Computed values

[RPBE on rescaled rev-vdW-DF2 geometries] Zr substituting for one Ta atom at a depth of 4.6 Å in Ta(110) (remark: the same calculation in rev-vdW-DF2 missed its lab check on pure metals): substitution energy of Zr for Ta relative to bulk Zr and bulk Ta = 0.51 eV
[r2SCAN ΔSCF on HSE06 geometries] Al2O3 on In0.5Ga0.5As(001) with As termination, As atom (bonded to 1 Ga at 2.45 Å, 1 Al at 2.58 Å and 1 In at 2.67 Å; 1.7 Å from the defect's centre; 0.8 Å into the In0.5Ga0.5As from the interface) at an As dangling bond (backed by one Al, one Ga and one In) with added F (charge -2; 0.1 Å into the In0.5Ga0.5As from the interface) in a stack (remark: atoms' shifts narrowly missed their lab check; one small model of the interface; the alloy is an ordered stand-in; the passivant doesn't stay bonded at the defect; the defect has rebonded away from its first site): change in the same atom's As 3d binding energy on introducing the defect = -1.64 eV
[harmonic transition-state theory on RPBE//rev-vdW-DF2] MoO2Br2(ads) → MoOBr2(ads) + O(ads) on Mo3Si(110) (Si termination, Br precoverage 7.4 nm⁻²), 1.35 nm² surface supercell (remark: the layer rearranges into a higher form than its reference, and a lower one may exist; any barrier to entering the layer is left out; no saddle, and the path may rise further; may be too fast, as any rise to the separated fragments isn't counted): log10(s_r) at 300 °C, with s_r the reactive sticking coefficient without blocking by the layer = -33.5
[HSE] aluminum nitride, Ti substituting for Al adjacent to Ga substituting for Al, charge 0, spin 1/2, about C1 symmetry, nucleus: Al with 4 N at 1.86 to 1.90 Å, 3.17 Å from the atom with the most spin: ²⁷Al C_Q = 1.92 MHz, EFG asymmetry parameter η = 0.54, ∫(ρ↑ − ρ↓) dV over the atom's Voronoi cell = 0.004 electrons, PAW-sphere s spin population of the atom = 0.002 electrons, spin-up minus spin-down p occupation in the atom's PAW sphere = 0.002 electrons
[CCSD(T)//ωB97X-D3(BJ)] gas-phase ion-pair formation e⁻ + Mg(NH2)(NHtBu) → Mg(NHtBu)⁺ (rearranged) + NH2⁻ + e⁻ (remark: not checked against measurements): thermochemical threshold E_th(0 K) = 9.51 eV
[r2SCAN+rVV10] WF6 adsorbed on a free monolayer of MoSe2, coverage 0.66 per nm², intact: total Bader charge summed over the adsorbate atoms, net of nuclear charge = -0.05 e, adsorption-induced vacuum level shift = 0.02 eV
[r2SCAN+rVV10] ClF3 adsorbed on hydroxylated bixbyite In2O3(111), with 3.4 bridging OH per nm², coverage 0.56 per nm², intact (remark: partly dissociated, with a bond stretched by over 18%; at best metastable, as a reacted form is lower in r2SCAN+rVV10): d_min(F_ads-In_surf) = 2.12 Å, d_min(Cl_ads-O_surf) = 1.87 Å, closest H···F hydrogen-bonding contact, surface O-H as donor = 1.94 Å, largest change in chlorine-fluorine bond length on adsorption = 0.447 Å
[r2SCAN+rVV10] initially clean α-Al2O3(1-102) after 1:2 replacement of oxygen by fluorine (0.8 O nm⁻² replaced), surface unit cell of 1.22 nm²: pre-modification mean Bader charge of surface Al that becomes bonded to 1 added F = 2.58 e, mean Bader charge of surface Al bonded to 1 added F, after modification = 2.59 e, mean d(Al–O) of intact back bonds, pre-modification, surface Al receiving 1 added F = 1.909 Å, average length of the unbroken Al–O back bonds after surface modification, for surface Al atoms with 1 added F attached = 1.863 Å
[r²SCAN] amorphous In-Ga mixed oxide with a molar In-to-Ga ratio of 3:1, In atom (neighbours O at 2.03, 2.05, 2.15 and 2.21 Å; nearest metal Ga at 3.12 Å; 2.26 Å from the defect) at an O vacancy (charge +1; the missing O was bonded to 2 In and 1 Ga; nearest metals Ga at 1.7 Å, In at 2.3 Å, In at 2.4 Å, In at 3.1 Å and Ga at 3.5 Å) (remark: not checked against measurements; a learned potential made the glass; this method's Ga and In couplings were 30 to 70% too small in two measured radicals; the isotropic part lacks core polarization; this form is never the stable one in HSE06): isotropic hyperfine parameter a for In-115 = 59.5 MHz, weakest principal hyperfine coupling to the indium-115 nucleus = 48.1 MHz, middle eigenvalue of the In-115 hyperfine matrix (ordered by magnitude) = 52.9 MHz, A_max(¹¹⁵In) (hyperfine principal value of largest magnitude) = 77.4 MHz
[r²SCAN] O at the Rh/TaN coincidence phase boundary, (111) plane of Rh against the N-terminated (0001) plane of WC-type TaN, ground-state interstitial site, one solute per 1.00 nm² of interface, 16:13 surface-cell match, rotation angle 13.9°, TaN under 1.5% and 1.5% in-plane strain (remark: not checked against measurements; an idealized interface, with no sites tried inside the TaN): energy of the segregated solute minus that of the solute on an interstitial site in bulk Rh = -0.45 eV
[RPBE//rev-vdW-DF2] reaction HCOOH* → HCO* + OH* on Ir(111) precovered with 2.5 Me-amd per nm², 1.61 nm² cell, Me-amd: N,N'-dimethylacetamidinate: transition-state energy relative to the adsorbed reactant = 1.08 eV, E_TS − E(separately adsorbed products) = 0.51 eV
[RPBE//r2SCAN+rVV10] bare A face of InP(111) reconstructed with 2×2 periodicity, reaction GaCl3(g) → GaCl2* + Cl* (dissociative adsorption; GaCl2 goes to the P atom and Cl to the In atom) at two bonded surface atoms (bare In and bare P), surface cell area 1.80 nm² (remark: r2SCAN+rVV10 missed its lab check on barriers; other bonds change too): reverse barrier = 1.02 eV
[HSE] substrate-free 1L 2H-MoS2 with one Zn adatom (remark: such values missed their lab check): charge-state transition level (0/1+) referenced to the VBM = 0.36 eV, charge-state transition level (0/1+) under the CBM = 1.87 eV, (+1/0) charge transition level relative to the vacuum level = -6.02 eV
[HSE] hafnium silicate (space group I4_1/amd), La substituting for Hf adjacent to F substituting for O, charge -1, spin 1/2, about Cs symmetry, nucleus: O with 1 Si at 1.64 Å and 2 Hf at 2.12 to 2.17 Å, 2.88 Å from the atom with the most spin (remark: this charge is never the stable one): principal component of A(¹⁷O) with the smallest absolute value = -58.0 MHz, ¹⁷O HFC principal value A_ii (second largest in magnitude) = -58.1 MHz, largest-magnitude principal value of the ¹⁷O hyperfine tensor = -80.9 MHz, core correction A_1c to the ¹⁷O Fermi-contact hyperfine coupling = 4.91 MHz
[PBE0-D3(BJ)//ωB97X-D3(BJ)] the reactant complex of the gas-phase protolysis RuF5 + H2O2 → Ru(OOH)F4 + HF, quartet (remark: not checked against measurements): 298 K enthalpy referenced to the isolated reactants = -57.8 kJ mol⁻¹
[LAK on r2SCAN geometries] amorphous In-Zn mixed oxide with a molar In-to-Zn ratio of 1:2, Zn atom (bonded to 4 O; 3.20 Å from the defect) at an O vacancy holding one H (charge -1; as H on metal; the missing O was bonded to 4 Zn; nearest metals Zn at 1.7 Å, Zn at 1.8 Å, Zn at 2.3 Å, Zn at 3.2 Å and Zn at 3.4 Å) (remark: such values missed their lab check; a learned potential made the glass; it may ionize in a larger cell; metals trap two of the electrons, and in HSE06 such forms are almost never as stable as charge +1; includes a lasting rearrangement of the glass): C_Q(⁶⁷Zn) = -16.2 MHz
[r2SCAN + harmonic transition-state theory] a regular Si-Si bond near the interface of SiO2 on relaxed Si0.5Ge0.5(001), 0.7 Å into the Si0.5Ge0.5 from interface 2, total charge 0, reaction: Si-Si + H2 → Si-H + H-Si (remark: one path at one site in one model; only H's modes are counted; no tunnelling; not checked against measurements): forward-rate isotope ratio, H over D, at T = 125 °C = 2.4, forward-rate isotope ratio, H over D, at T = 400 °C = 2.2, deuterium kinetic isotope effect (k_H/k_D) for the backward reaction at 125 °C = 2.1, deuterium kinetic isotope effect (k_H/k_D) for the backward reaction at 400 °C = 1.7
[r2SCAN ΔSCF on r2SCAN+rVV10 geometries] clean (10-10) surface of β-Si3N4, F atom (in F4W; bonded to W; one of 4 alike) of reacted WF6 (split into F4W (on N) and 2 × F (on Si)), 0.76 nm⁻² coverage (remark: its lab check passed, but had no case like this; other products may be lower; less sure, as electrons probably drifted into a level that the hole pulls down): binding energy E_b of the fluorine 1s level with respect to the vacuum level of the surface without adsorbates (calibrated to one measured line) = 690.66 eV
[RPBE//r2SCAN+rVV10] Br-adsorbed Pd(111) (θ = 3.8 Br/nm², initially adsorbate-free surface), reaction 1/2 Br2(g) → Br(surface), surface unit cell of 0.79 nm² (remark: r2SCAN+rVV10 missed its lab check; its electronic state is in doubt; r2SCAN+rVV10's magnetism here may be an artefact): mean ΔE_rxn from zero up to this coverage = -1.27 eV, incremental reaction energy, averaged from 1.3 per nm² up to this coverage = -1.25 eV
[RPBE//rev-vdW-DF2] Ti(CH3)Cl3 adsorbed on Si-terminated C54 TiSi2(111) with 8.8 × 10¹⁴ atoms/cm² of predeposited Si, 1.36 nm² surface supercell (remark: the same calculation in rev-vdW-DF2 missed its lab check on clean surfaces): adsorption energy ΔE_ads (exothermic negative) = 0.57 eV
[HISS] hexagonal La2O3 (space group P-3m1), Ni on La's site, net spin 4 μB at charge +1 and 3 μB at charge 0 (remark: the same atoms are lower as another defect; the host also self-traps holes; such barriers missed their lab check, and real ones can be far lower): hole capture barrier from Marcus theory (initial charge state 0) = 0.00 eV
[r2SCAN+rVV10] short-circuited TiC(111)/Zn0.67Mg0.33O(0001)/TiC(111) capacitor with a wurtzite film and Ti-terminated electrodes, 8 cation planes thick, ordered alloy with zigzag chains of the rarer cation, rock-salt TiC strained to fit the film, single domain, at the interface that the polarization points toward (remark: not checked against measurements; the electrode is strained by up to 6.1%; an interface reacted): number of contacts from film O to electrode Ti, normalized by interface area = 22.0 per nm², length of the shortest contact between oxygen in the film and titanium in the electrode = 2.04 Å, mean contact distance between the film's oxygen and the electrode's titanium atoms = 2.06 Å, number of contacts from film Zn to electrode Ti, normalized by interface area = 11.0 per nm², length of the shortest contact between zinc in the film and titanium in the electrode = 3.18 Å, mean contact distance between the film's zinc and the electrode's titanium atoms = 3.22 Å
[r2SCAN-D4/SMD//B3LYP-D4 with no outer waters] conversion of [Sr(H2O)9]²⁺ to dissolved [Sr(C4H4O6)(H2O)6] in water with uptake of one C4H4O6²⁻ and loss of 3 H2O, ligand, in any protonation state: L-tartrate (remark: the same calculation in ωB97M-V/SMD missed its lab check; the method's mean absolute error on like measurements is 10.1 log units): log10 of the stability constant at 25 °C = 5.2
[r²SCAN] amorphous Ga-Zn mixed oxide with a molar Ga-to-Zn ratio of 1:2, O atom (bonded to 4 Zn; 2.72 Å from the defect) at an O vacancy holding one H (charge +1; as H on metal; the missing O was bonded to 4 Zn; nearest metals Zn at 1.7 Å, Zn at 1.9 Å, Zn at 2.1 Å, Zn at 2.4 Å and Zn at 3.4 Å) (remark: not checked against measurements; a learned potential made the glass; without the cell's charged background, about 0.2 eV higher per unit of positive charge; with the core hole its sign may differ): O 1s binding energy shift in the initial-state approximation, relative to the O mean in the pristine film = 0.52 eV, O 1s binding energy shift without final-state effects, relative to the same atom in the absence of the defect = 0.27 eV